First-principles data

1. cubic MgTaIrZn in F-43m, (110) facet, 13.3 Å film: GAM (remark: doubtful: it includes the strain energy of another functional's geometry) surface energy 2.1 J/m²
2. monoclinic LaNiO3 in C2/c: PBEsol+DMFT calculated band gap 0.0 eV; vs expt.: LaNiO3 (phase not stated): band gap = 0 eV (metallic, no gap)
3. trigonal La3Y2LuO9 in P3m1: PBEsol elastic constant C13 54.86 GPa, elastic constant C33 338.0 GPa, elastic constant C44 29.06 GPa, Poisson's ratio (Hill average) 0.341
4. tetragonal Fe7Si in I4/mmm, (100) facet, 3.9 Å film: r2SCAN (remark: doubtful: it includes the strain energy of another functional's geometry) surface energy 2.3 J/m²
5. tetragonal YRh2B2C in I4/mmm, (100) facet, 5.6 Å film: PET-OMAD-S (machine-learned potential) surface energy 2.1 J/m²
6. tetragonal Sc2HfGe2 in P4/mbm: HSE06 calculated band gap 0.0 eV
7. triclinic TiGa6AlAs8 in P1, far pair: PBEsol interaction energy of the pair (negative for attraction) -0.222 eV
8. trigonal ScRu3Sn2 in P-3m1, (10-10) facet, 3.9 Å film: BEEF-vdW work function 3.4 eV
9. orthorhombic V6W5Mo in Immm: PET-MAD-S 1.6 (machine-learned potential) formation energy -0.1 eV per atom
10. orthorhombic SrO2 in Cmcm, (100) facet, 5.2 Å film: EV93 electron affinity 1.6 eV
11. Y2PdAs2 in P63mc, (11-20) surface, 6.4 Å film: PBEsol surface energy 1.4 J/m²
12. trigonal CaZnO2 in P3_121, Ag substituting for Zn, 1 in 9: GW (G0W0@r2SCAN) calculated widest gap near the Fermi level 1.799 eV, calculated gap between filled and empty levels 1.571 eV
13. HgZn3S3Se in R3m: HSE06 calculated widest gap near the Fermi level 1.564 eV, calculated gap between filled and empty levels 1.564 eV
14. tetragonal SrGaN in P4/nmm, (100) facet, 5.7 Å film: PBEsol ionization energy 3.5 eV
15. MgZnSe2 in Pna21, (100) surface, 10.6 Å film: HSE06 calculated smallest direct gap 3.184 eV
16. Sc4GaN5 in Immm: r2SCAN formation energy -1.8 eV per atom